According to RPBE, Ru self-diffusion along the coincidence interface of Ru(0001) with Ta-terminated WC-type TaN(0001) (matched at 16:13 surface cells, rotated by 13.9°, TaN strained by 2.2% and 2.2%) (remark: the same calculation in r2SCAN missed its lab check; an idealized interface) has a Ru vacancy migration energy along [2-1-10] of 2.15 eV, a Ru vacancy migration energy along [01-10] of 2.15 eV, a Ru self-interstitial Em ∥ [2-1-10] of 1.29 eV and a Ru self-interstitial Em ∥ [01-10] of 1.29 eV. According to RPBE, Ru self-diffusion along the Σ13 (31-40)[0001] symmetric tilt grain boundary in hcp Ru (remark: the same calculation in r2SCAN missed its lab check) has a Ru vacancy migration energy along [0001] of 1.02 eV, a Ru vacancy migration energy along [5-720] of 1.15 eV and a Ru self-interstitial Em ∥ [0001] of 0.53 eV.